Computed values

r2SCAN meta-GGA run on ZrIrSn (P-62m) finished: E_f = -0.81 eV/atom
HSE06 hybrid DFT run on tetragonal KNaLaNbO5 (P4/nmm) finished: high-frequency relative permittivity = 3.22, lowest zone-center optical phonon frequency = 64 cm-1, maximum zone-center phonon frequency with LO-TO splitting = 865 cm-1